Simulation summary

pristine monoclinic HfO2(-111), one impact of a neutral 25 eV Xe atom, incident along the normal, aimed at a point 0.1 Å from the highest Hf atom, on a line that passes 1.69 Å from O at the top and 0.10 Å from Hf 0.9 Å below the top, slab at 0 K, depths below the host's highest atom, negative above it / r²SCAN molecular dynamics (remark: the total energy wasn't well conserved; one trajectory, not a mean) / kinetic energy of the impinging particle at a simulation time of 1.3 fs 25.03 eV / kinetic energy of the impinging particle at a simulation time of 11.6 fs 25.06 eV / kinetic energy of the impinging particle at a simulation time of 22.3 fs 24.99 eV / kinetic energy of the impinging particle at a simulation time of 33 fs 24.23 eV / kinetic energy of the impinging particle at a simulation time of 43.8 fs 19.35 eV / kinetic energy of the impinging particle at a simulation time of 55.7 fs 3.26 eV
a 5-atom Co cluster on β-Si3N4(10-10) with 4.5 NH2 and 4.5 NH per nm², lowest form found, unreacted with the surface / r²SCAN+rVV10 (remark: this method missed its lab check; rests on an intact structure that is metastable against reacting with the surface; the program warned about an electronic state) / E_b = (E_slab + n E_atom − E_cluster/slab)/n 2.82 eV / fragmentation energy into adsorbed clusters of 3 and 2 atoms 2.62 eV
rutile SnO2 (space group P42/mnm), N on O's site next to N on O's site, charge 0, spin 1, about C2h symmetry, nucleus: Sn with 6 O at 2.04 to 2.07 Å, 4.71 Å from the atom with the most spin, mean of 2 alike / hybrid DFT (HSE06) / spin density integrated over the atom's Voronoi cell -0.001 electrons / site-projected net spin of s character (PAW sphere) -0.001 electrons
Zn grain-boundary diffusion in the (10-13)[1-210] symmetric tilt GB of HCP Ru / RPBE (remark: the same calculation in r2SCAN missed its lab check) / excess energy of Zn on a substitutional site over the most favorable Zn configuration there 0.00 eV / energy of the Zn_Ru–v_Ru pair above the most favourable Zn configuration there 1.64 eV
NiSi (nickel monosilicide) (space group Pnma), substitutional As-As pair on Si sites, MnP type structure, 96-site supercell / DFT (r2SCAN) / distance between the two arsenic atoms in the most energetically favorable arrangement found 3.19 Å
bare Co(0001), surface Co atom (bonded to 9 Co, and to I and Hf of the adsorbate; level with the adsorbate-free surface's top heavy atom; one of 2 alike) beside intact adsorbed HfI4, coverage 1.19 per nm² / RPBE ΔSCF on r²SCAN+rVV10 geometries (remark: its lab check passed, but had no case like this; about the mean of a spin-split line) / Co 2p3/2 BE shift from the substrate signal -0.16 eV
the aqueous reaction SiF3(NHBH2) + HF → BH2(NH2) + SiF4, undissociated molecules at 1 mol/L in pure water, no explicit solvent / PBE0-D3(BJ)/SMD//B3LYP-D4 (remark: checked against only a few measurements; the continuum hydrates HF too weakly) / free energy of reaction ΔG_r (T = 25 °C) -64.9 kJ/mol
gaseous 2,3-dimethyl-1,3-butadiene (dmbd), C atom (bonded to 3 H and C; one of 2 alike), isolated molecule / all-electron r²SCAN ΔSCF on r²SCAN+rVV10 geometries / C 1s chemical shift referenced to the carbon atom bonded to 4 H in the free CH4 molecule -0.23 eV
subsurface O interstitial in RuAl(110) (Al/Ru termination), the most weakly bound atom of an adsorbed layer of 5.3 O atoms/nm² (4 per cell), with the others left on the surface, most stable site up to 2.15 Å deep / r²SCAN+rVV10 on rescaled rev-vdW-DF2 geometries (remark: the same calculation in rev-vdW-DF2 missed its lab check on pure metals; the slab may have a lower magnetic state) / energy with respect to surface-adsorbed O 1.64 eV
an N vacancy near the interface of Si3N4 on the polar faces of GaN, 0.8 Å into the GaN from interface 2, the N face, (000-1), of GaN against Si3N4, at a site bonded to 3 Ga + 1 Si / DFT (r2SCAN) (remark: one site in one model; not converged with the cell's size; the same calculation in HSE06 missed its lab check) / E_t − E_v (+1/-1), GaN 1.74 eV
a-In-W-O (In:W = 14:1) containing an H_i defect / hybrid DFT (HSE06) (remark: a learned potential made the glass; not checked against measurements; some of its traps are shallow in r2SCAN, and may ionise in a larger cell) / s.d. over sites of ΔE(hydride → OH next to two trapped electrons) for q = -1 0.36 eV
α-cristobalite SiO2(101) slab terminated by 4.9 single Si–OH groups per nm² of surface, etch step (*NH)(*O)2SiF + HF(g) + H2O(g) → (*NH)(*O)SiF2 + *OH + H2O(g) (HF breaking the Si-O back bond, with H2O as the proton's relay; NH in place of one of the site's O neighbours), 1.63 nm² cell / transition-state theory on HSE06-D3(BJ)//r²SCAN+rVV10 with a CCSD(T) cluster correction (remark: r2SCAN+rVV10 missed its lab check on barriers; the products lie above the transition state; this method's largest rise lies between other states) / log base 10 of the per-second reaction rate constant of the adsorbed species at 25 °C -11.2 / log base 10 of the per-second reaction rate constant of the adsorbed species at 250 °C -1.5 / log base 10 of the per-second reaction rate constant of the adsorbed species at 600 °C 3.7